First-principles data

Crystal	Space group	Method	Remark	Magnetic moment [μB/atom]
SnS$_{2}$	R-3m	r2SCAN+rVV10	-	0.00
SrCu$_{2}$SnGeTe$_{4}$	Cm	r2SCAN+rVV10	-	0.00
Ta$_{6}$Mo$_{2}$FeBe$_{3}$	P-3m1	r2SCAN	-	0.00
Ba$_{6}$Y$_{2}$CoTa$_{3}$O$_{18}$	R-3	r2SCAN+rVV10	-	0.00
Na$_{3}$F$_{2}$	R-3m	r2SCAN	-	0.00
ordered Mg$_{0.5}$Cd$_{0.5}$O	R-3m	r2SCAN	-	0.00
LiCu2GaTi2O8	Imm2	r2SCAN+U	-	0.00
RuSb$_{2}$S	P2$_{1}$/c	r2SCAN	-	0.00
CaW$_{6}$O$_{12}$	R-3	r2SCAN	-	0.00
ZnAlSbTe	R3m	r2SCAN	-	0.00
Rb$_{4}$LiSn$_{8}$TeI$_{2}$BrCl$_{16}$	P1	HSEsol	-	0.00
Ca$_{4}$Y$_{2}$Pb$_{2}$CO	P4/mmm	revTPSS	-	0.00
Sc$_{3}$BN	P-3m1	r2SCAN	the magnetic order is undecided	0.15
Fe3Co3Ni2	R-3m	r2SCAN	-	2.00
HgAl$_{2}$Te$_{4}$	Pc	r2SCAN+rVV10	-	0.00
Sr$_{2}$PbNbO$_{6}$	P2$_{1}$/c	r2SCAN	-	0.00
NbW$_{3}$C$_{3}$	Pm-3m	PBEsol	-	0.00
Nb$_{9}$V	R-3m	r2SCAN	-	0.00
Li$_{3}$Pd$_{2}$CuH$_{9}$	R-3m	r2SCAN	-	0.00
InNb$_{3}$S$_{6}$	P-62m	r2SCAN	-	0.00
Ba$_{2}$BiAlO$_{6}$	Fm-3m	r2SCAN	-	0.00
Hf$_{2}$Al$_{3}$C$_{4}$	P6$_{3}$/mmc	r2SCAN	-	0.00
Hf$_{4}$B$_{2}$BiS	P-6m2	r2SCAN	-	0.00
Sr$_{2}$Se$_{7}$O$_{16}$	P1	PBEsol	-	0.00